Computed values

Task: estimate the SCAN result for NaCu4O4 [P-3m1] (remark: doubtful).
Answer: density of states N(E) averaged over approximately EF ± 0.4 eV 0.634 states/eV per atom

Q: What does DFT (PBEsol) give for the (010) facet of WTiO4 [Cmmm] (13.7 Å film)?
A: The density of states N(E) averaged over approximately EF ± 0.2 eV is 0.628 states/eV per atom.

Q: What does optB86b-vdW give for CoPtGeSi [Pmn21] (remark: doubtful: it includes the strain energy of another functional's geometry)?
A: The E_form is -0.47 eV per atom.

Task: estimate the DFT (PBEsol) result for an In-on-Sb substitution in Th2SbN2 [I4/mmm] (under -2% of biaxial strain in the (001) plane, 1 in 5).
Answer: density of states N(E) averaged over approximately EF ± 0.4 eV 0.303 states/eV per atom

Task: estimate the hybrid DFT (HSE06) result for the (11-20) surface of Al2CTe [R3m] (7.3 Å film).
Answer: VBM depth below vacuum 5.12 eV

Task: estimate the HSE06@PBE result for the (010) surface of BaCa2F6 [Immm] (11.7 Å film).
Answer: calculated band-gap energy 7.30 eV

Task: estimate the PBEsol+D3 result for ordered In0.25Ga0.75Sb [Amm2].
Answer: E_form -0.10 eV per atom

Q: What does DFT (r2SCAN) give for the (11-20) facet of HgSnCO [R3m] (10.9 Å film)?
A: The calculated band-gap energy is 0.55 eV.

Task: estimate the MACE-MPA-0 (machine-learned potential) result for neutral P on the As site (site 3 of 3) in Ga4Al2P3As3 [P3m1] (36-atom cell, from the pure elements).
Answer: ΔEf -0.26 eV

Q: What does HSE06@PBE give for PbSnSSe [R3m] (remark: doubtful: the step to a band edge, which was taken from another method's bands, may not hold here)?
A: The calculated E_LUMO − E_HOMO is 0.000 eV.

Task: estimate the DFT (PBE) result for the (001) facet of FeB-type titanium monosilicide [Pnma] (7.5 Å film).
Answer: WF 4.06 eV

Q: What does WC give for a Sn-on-Bi substitution in CdGeBi2 [P-4m2] (25% Sn)?
A: The density of states N(E) averaged over approximately EF ± 0.4 eV is 0.436 states/eV per atom.

Q: What does DFT (PBEsol) give for Na3P [Immm]?
A: The calculated band-gap energy is 0.66 eV.

Q: What does EAM (force field) give for the (010) facet of ordered W0.5Mo0.5 [Cmmm] (11.1 Å film)?
A: The γ_surf is 2.38 J m⁻².

Task: estimate the MACE-MPA-0+D3(BJ) (machine-learned potential) result for a neutral O monovacancy in antifluorite sodium monoxide (48-atom cell, O-rich).
Answer: ΔEf 5.45 eV

Task: estimate the DFT (PBEsol) result for Pb2LaNbS3O3 [Pmm2].
Answer: D_calc 5.216 g/cm3, average nearest-neighbor distance 2.264 Å, a 3.933 Å, cell length b 10.14 Å, c lattice constant 6.308 Å and mean nearest-neighbour distance of O 1.988 Å

Task: estimate the DFT (PBEsol) result for the (110) facet of titanium(III) nitride (4.5 Å film) (remark: doubtful: it includes the strain energy of another functional's geometry).
Answer: γ_surf 3.13 J m⁻²

Task: estimate the PBE0@PBE result for the (100) surface of GaAl2P2N [Imm2] (3.6 Å film).
Answer: calculated band-gap energy 2.88 eV

Task: estimate the DFT (PBE) result for neutral O in an interstitial position in ordered W0.25Mo0.75N [P-3m1] (32-atom cell, from the pure elements) (remark: doubtful: it includes the strain energy of another functional's geometry).
Answer: ΔEf 4.64 eV

Q: What does DFT (PBE) give for Cl substituting for Se in SnSiS2Se2 [C2] (25% Cl)?
A: The cell spin magnetic moment is 1 Bohr magnetons and the maximum spin magnetic moment on a single atom is 0.333 Bohr magnetons.

Q: What does DFT (PBE) give for the (11-20) surface of InAlPSb [R3m] (8.5 Å film)?
A: The average nearest-neighbor distance is 2.525 Å, the extent of the slab's atomic coordinates along the surface normal is 7.769 Å and the shortest nearest-neighbor distance is 2.374 Å.

Task: estimate the vdW-DF2 result for Cd substituting for Zn (next to 4 S) in Zn2SSe [P-4m2] (1 in 16) (remark: doubtful: it includes the strain energy of another functional's geometry).
Answer: ΔE_sub 0.32 eV

Task: estimate the DFT (PBE) result for the (001) facet of indium monoarsenide [Pa-3] (7.5 Å film) (remark: doubtful: the cells may differ in a second way, such as a distortion that only some of them made, so their differences needn't come from the stated change).
Answer: γ_surf 0.19 J m⁻²
As measured, InAs (F-43m) has a surface energy of 0.43 J/m² (single crystal, (110) face, indentation).

Task: estimate the DFT (PBE) result for Pt substituting for Ru in Heusler TiRu2Al [Fm-3m] (1 in 16) (remark: doubtful).
Answer: density of states N(E) averaged over approximately EF ± 0.4 eV 0.607 states/eV per atom